Calculated properties

Crystal; Symmetry; System; Functional; Remark; Result
stannite-type CuGaSe4Zn2; -; H_i defect, in the growth that favours it most; r²SCAN with HSE06 band edges; -; defect formation energy E^f for a mid-gap Fermi level 1.85 eV
Zn0.633Pd0.367S; #216; random mixed crystal; DFT (r2SCAN); The cell didn't keep the structure that is given, since its atoms lie 0.35 Å (rms) from their sites and it was strained by 6%, so its values are those of a distorted form; "⟨Zn–S⟩ bond length 2.33 angstrom; ⟨Pd–S⟩ bond length 2.39 angstrom"
CdZnSe2; Cm; F on Se's site, site 2a at 0.44 0 0.79; r²SCAN+rVV10 with HSE06 band edges; -; emission FWHM at 300 K for hole capture in charge state -1 0.43 eV
FLuO3Se; #11; V_O defect, site 2e at 0.08 0.25 0.47; r²SCAN with HSE06 band edges; further charges may be stable; "number of singly occupied orbitals in the +2 charge state 0.00; number of singly occupied orbitals in the +1 charge state 1; number of singly occupied orbitals in the 0 charge state 0.00"
Ni2O14P4Si; #15; (001) facet, O termination above O and P; r²SCAN+U; -; atom-projected moment m of the Ni atoms closest to the surface 1.69 Bohr magnetons
B1 HRb; -; V_H defect, in equilibrium with the phases into which the crystal would decompose; r²SCAN+rVV10 with HSE06 band edges; -; defect formation energy E^f for a mid-gap Fermi level 0.03 eV
zircon-type O4SiZr; -; F_O defect; hybrid DFT (HSE06); -; total spin moment for q = +1 0 Bohr magnetons
zinc-blende TeZn; #216; diffusion of the Si_Zn-V_Zn complex, neutral; DFT (r2SCAN); -; "migration barrier in all three dimensions 1.91 eV; highest saddle-point energy for solute jumps 1.91 eV"